First-principles data

Task: estimate the r²SCAN+rVV10 result for the etch step (*NH)3SiF + H(g) → (*NH)2SiF• + *NH2 (H• breaking the Si-N back bond, from the N side; NH in place of three of the site's O neighbours) on hydroxylated α-cristobalite SiO$_{2}$(101) with 4.9 single silanols per nm² (1.63 nm² cell) (remark: the saddle covers only part of the step).
Answer: zero-point correction to the activation barrier (from the adsorbed state) 0.20 eV and zero-point correction to the transition-state energy (relative to the separated reactants) 0.25 eV

Task: estimate the r²SCAN+rVV10 result for the reaction AsH2C(CH3)3(g) → AsHC(CH3)3* + H* (dissociative adsorption) at the two atoms of the upper terrace's last dimer (bare Si and bare Si) on clean silicon (001) 2×1 surface with SB steps of the rebonded type (4.73 nm² cell) (remark: a bare dimer is flat rather than buckled in some state; other bonds change too; the steps were kept buckled, though a level form with spins is lower in some methods).
Answer: zero-point correction to the activation barrier (from the adsorbed state) -0.07 eV and zero-point correction to the adsorption energy before reaction 0.02 eV